Calculated properties

amorphous multicomponent oxide with In, Ga and Zn cations in a mole ratio of 2:2:1, H atom (neighbours Zn at 2.03 Å (which has 4 O), Zn at 2.06 Å (4 O); nearest O at 2.22 and 2.51 Å) with the most spin in its sphere at interstitial H (charge 0; as H on metal; nearest metals Zn at 2.0 Å, Zn at 2.1 Å, Ga at 2.8 Å, Zn at 2.9 Å and Ga at 3.0 Å)
functional: HSE06 on r2SCAN geometries
remark: a learned potential made the glass; this form is never the stable one in HSE06
isotropic ¹H hyperfine coupling: 1197 MHz
principal ¹H hyperfine value (smallest in size): 1194 MHz
principal ¹H hyperfine value (middle in size): 1197 MHz
principal ¹H hyperfine value (largest in size): 1199 MHz

amorphous InGaZnO4 of low density (4.75 g/cm³), Zn atom (bonded to 4 O; 3.86 Å from the defect) at interstitial H (charge -1; as a hydroxyl; nearest metals Zn at 2.5 Å, In at 2.9 Å, Ga at 3.3 Å, Ga at 3.4 Å and Zn at 3.6 Å)
functional: HSE06 on r2SCAN geometries
remark: such values missed their lab check; a learned potential made the glass; it may ionize in a larger cell; metals trap two of the electrons, and in HSE06 such forms are almost never as stable as charge +1
quadrupole coupling C_Q of ⁶⁷Zn: 10.6 MHz

wurtzite CoO(0001) with 5.7 bridging OH per nm² (a model of cobalt's native oxide), full inhibitor layer of pyridine (bound by pyridine → pyridine*), 1.40 nm² cell, 2.8 molecules per nm²
functional: r2SCAN+rVV10
remark: this method missed its lab check on layers' densities and losses; this layer may not form
mean reaction energy per molecule: -1.19 eV

the gas-phase dissociative electron attachment e⁻ + NiOF → NiF⁻ + O
functional: r2SCAN-D4//ωB97X-D3(BJ)
remark: not checked against measurements; a ground state's spin is unsure
thermochemical threshold energy at 0 K: 2.98 eV

C (Fd-3m), interstitial C next to interstitial C, in its lowest form at each charge
functional: HSE06
transition level above the valence band top at a hydrostatic volume change of -1.5% (0/-1): 4.952 eV
transition level above the valence band top at a hydrostatic volume change of +1.5% (0/-1): 4.793 eV
transition level above the valence band top at -2% biaxial strain in the (001) plane in the most favourable orientation (0/-1): 4.969 eV
transition level above the valence band top at +2% biaxial strain in the (001) plane in the most favourable orientation (0/-1): 4.314 eV
transition level above the valence band top at -1% strain under uniaxial stress along [110] in the most favourable orientation (0/-1): 4.918 eV
transition level above the valence band top at +1% strain under uniaxial stress along [110] in the most favourable orientation (0/-1): 4.657 eV

beta-Si$_3$N$_4$, point defect $\mathrm{Al_{Si}}$, charge -1, atom: Si with 4 N at 1.69 to 1.75 Å, 2.9 Å from the defect
functional: PBEsol ΔSCF on r2SCAN geometries
remark: such values missed their lab check; the frozen core may make Si's shifts 10 to 20% too large
core-level Si 2p binding-energy shift (relative to the perfect crystal): -0.71 eV

monolayer WS2, etch step ClF3(g) → ClF2 (near the surface, with no covalent bond to it) + F (on 1 S), where the ClF2 is held as an anion (ClF3 breaking its Cl-F bond), 1.39 nm² slab model
functional: r2SCAN+rVV10
remark: so low a frequency is only rough
lower bound on the transition state's imaginary frequency: 169 cm-1

wurtzite GaN with Mg on 4.17% of the cation sites and Zr on 4.17% of the cation sites, stress-free, one quasi-random Ga44Mg2Zr2N48 cell, uniform polarization reversal through the layered hexagonal structure
functional: HSE06 on r2SCAN+rVV10 geometries
calculated band gap (at the transition state): 2.68 eV